Calculated properties

NbAlCo4 in No. 51 (superlattice with a 2 + 2 repeat) was studied in MS1, where its calculated band gap E_g equals 0.0 eV.
La2AgAuIn6 in No. 99 (superlattice with a 1 + 1 repeat) was studied in r²SCAN (remark: doubtful: differences from other cells or methods may come from unequal k-meshes, smearings or other settings), where its density of states within about 0.4 eV of the Fermi energy equals 0.329 states/eV per atom.
Within HSEsol, Ni2C in No. 194 is found to have a calculated band gap E_g of 0.0 eV.
ordered Hf2CTe0.5Se0.5 in No. 160 (superlattice with a 2 + 2 repeat) was studied in GGA-PBEsol, where its ΔH_f equals -1.1 eV per atom.
MgGeSbAs in No. 81 (superlattice with a 2 + 2 repeat) was studied in GGA-PBEsol, where its CBM effective mass equals 0.05 m0.
TiNiPt2Al2 in No. 38 was studied in SOGGA (remark: doubtful: it includes the strain energy of another functional's geometry), where its ΔH_f equals -0.8 eV per atom.
Ti2ZnN MAX phase was studied in LDA, where its density of states within about 0.4 eV of the Fermi energy equals 0.562 states/eV per atom.
As measured, AgIn2 (C16, I4/mcm) has a band gap of 0 eV (a metal, no gap). Within LDA, AgIn2 in No. 194 is found to have a calculated band gap E_g of 0.0 eV.
ordered MgSn0.5Ge0.5O3 in No. 38 (superlattice with a 2 + 2 repeat) was studied in GGA-PBEsol, where its CBM effective mass equals 0.26 m0.
Within r²SCAN, TaRu2In in No. 225 is found to have a calculated band gap E_g of 0.0 eV.
A two-dimensional structure of silicon disulfide (parallel bilayer, S-on-S stacking) was studied in r2SCAN+D3(BJ), where its electron affinity χ equals 5.0 eV.
Within PET-OMat-S (machine-learned potential), ordered Fe3Si0.5Ge0.5 in No. 200 (superlattice with a 1 + 1 repeat) is found to have a ΔH_f of -0.2 eV per atom.
RuB2 in Pmmn was studied in revTPSS, where its density of states within about 0.4 eV of the Fermi energy equals 0.244 states/eV per atom.
Within MVS, La2CoNi in No. 164 (superlattice with a 1 + 1 repeat) is found to have a density of states within about 0.4 eV of the Fermi energy of 0.778 states/eV per atom.
MgMnW2O8 in No. 3 (superlattice with a 1 + 1 repeat) was studied in PBEsol+SOC (remark: not the ground state), where its net spin moment equals 0.4 Bohr magnetons per atom.
Within WC, scandium niobate in No. 18 (remark: doubtful: it includes the strain energy of another functional's geometry) is found to have a ΔH_f of -3.2 eV per atom.
Hf4Co2NiPt in No. 2 (superlattice with a 2 + 2 repeat) was studied in MACE-MPA-0 (machine-learned potential), where its polycrystalline shear modulus in the Voigt-Reuss-Hill approximation equals 44.62 GPa, its polycrystalline Young's modulus (Hill) equals 121.5 GPa, its VRH Poisson's ratio equals 0.362, its longitudinal acoustic velocity (polycrystalline average) equals 3.922 km s⁻¹, its S-wave velocity of the polycrystalline material equals 1.824 km s⁻¹ and its Debye characteristic temperature from elastic data equals 238.8 K.
Within HSEsol, CoNi4Ir7 in No. 65 is found to have a calculated band gap E_g of 0.0 eV.
Within r2SCAN+D3(BJ), rock-salt indium monoselenide is found to have a density of states within about 0.4 eV of the Fermi energy of 0.434 states/eV per atom.
USi2 in I41/amd was studied in GGA-PBEsol, where its calculated band gap E_g equals 0.0 eV.
Within HSE, MgIrRuCoC in Pmmm (1 + 1 superlattice) is found to have a calculated band gap E_g of 0.0 eV.
ordered V2In0.5Ga0.5C in No. 187 (superlattice with a 1 + 1 repeat) was studied in MACE-MPA-0 (machine-learned potential), where its K_0 equals 171 GPa.
Within mBEEF, MgNbFe2 in No. 225 is found to have a density of states within about 0.4 eV of the Fermi energy of 1.092 states/eV per atom, a spin polarisation near the Fermi level of -42.13 % and a maximum atom-resolved spin moment of 0.378 Bohr magnetons.
FrZnAs in P-6m2 was studied in r²SCAN, where its ΔH_f equals -0.5 eV per atom.